Calculated properties

Compound & Space group & Functional & Result \\
\hline
Br6 H2 Tc1 & C2/c, No. 15 & r2SCAN+rVV10 & largest spin moment within a sphere 1.99 μB \\
C1 Sc3 Si1 & P4/mbm, No. 127 & r2SCAN & plasma frequency 2.92 eV; rms Fermi velocity 3.33 ×10⁵ m/s; resistivity times mean free path 20.2 ×10⁻¹⁶ Ω m²; lowest plasma frequency 2.80 eV; highest plasma frequency 3.16 eV; resistivity times mean free path along best axis 16.8 ×10⁻¹⁶ Ω m² \\
Au8 Mg2 Pd1 & C2/m, No. 12 & r2SCAN & interband ε2 (0.5 eV) 104; interband ε2 (0.75 eV) 57; interband ε2 (1 eV) 33; interband ε2 (1.25 eV) 21; interband ε2 (1.5 eV) 13; interband ε2 (2 eV) 8.1 \\
Cu4 K2 Se9 Y4 & C2/m, No. 12 & r2SCAN shifted to the HSE06 gap & calculated onset above band gap 1.03 eV; onset of direct absorption at 10 per μm 3.00 eV; direct absorption at 589 nm 0.53 per μm; efficiency of an ideal solar cell 0.5 μm thick by direct absorption 10.8 % \\